Q: What does DFT-PBEsol give for Sn2SiGe3 (space group Imm2) (+1% biaxial strain in the (001) plane)?
A: The largest Ge–ligand distance in the first coordination shell is 2.632 Å and the strain perpendicular to the (001) plane is -0.872 %.

Task: estimate the DFT (LDA) result for GeSi$_{4}$C (space group Imm2).
Answer: largest Ge–ligand distance in the first coordination shell 2.323 Å

Task: estimate the DFT-PBEsol result for HfMn3Fe3SiGe5 (space group P2) (-0.8% biaxial strain in the (100) plane).
Answer: largest Ge–ligand distance in the first coordination shell 3.137 Å and strain perpendicular to the (100) plane 0.476 %

Q: What does DFT-PBEsol give for SiGe5N8 (space group Pm) (-1.5% uniaxial strain along [010])?
A: The largest Ge–ligand distance in the first coordination shell is 1.872 Å and the mean ε$_{trans}$ is 0.305 %.

Q: What does DFT-PBE give for CoPt3GeSi3 (space group Pm) (-0.75% uniaxial strain along [100])?
A: The largest Ge–ligand distance in the first coordination shell is 2.683 Å and the mean ε$_{trans}$ is 0.270 %.

Task: estimate the DFT-PBEsol result for SiGe$_{2}$N$_{4}$ (space group P2$_{1}$/m) (+2% (010) biaxial strain).
Answer: largest Ge–ligand distance in the first coordination shell 1.882 Å and strain perpendicular to the (010) plane -0.798 %

Q: What does DFT-PBEsol give for Pd$_{2}$GeSi (space group P2$_{1}$/m) (+0.75% (010) biaxial strain)?
A: The largest Ge–ligand distance in the first coordination shell is 2.856 Å and the strain perpendicular to the (010) plane is -1.276 %.

Q: What does DFT-PBE give for W4GeSi7 (space group Pm) (+1.6% biaxial strain in the (001) plane)?
A: The largest Ge–ligand distance in the first coordination shell is 2.714 Å and the strain perpendicular to the (001) plane is -0.534 %.

Q: What does DFT-PBE give for Pt$_{3}$PdGeSi$_{3}$ (space group Pm) (+3% (010) biaxial strain)?
A: The largest Ge–ligand distance in the first coordination shell is 2.951 Å and the strain perpendicular to the (010) plane is -3.749 %.

Task: estimate the DFT-r2SCAN result for Si$_{4}$GeSn$_{3}$ (space group Cmm2) (-0.8% (001) biaxial strain).
Answer: largest Ge–ligand distance in the first coordination shell 2.629 Å and strain perpendicular to the (001) plane 0.635 %

Q: What does DFT-PBEsol give for TiTaGe2 (space group Pmm2) (+2% biaxial strain in the (100) plane)?
A: The largest Ge–ligand distance in the first coordination shell is 3.050 Å and the strain perpendicular to the (100) plane is -1.780 %.

Task: estimate the DFT-r2SCAN result for SnGe$_{3}$Te$_{4}$ (space group C2/m) (uniaxial [100] strain of -2.4%).
Answer: largest Ge–ligand distance in the first coordination shell 3.084 Å and mean ε$_{trans}$ 0.689 %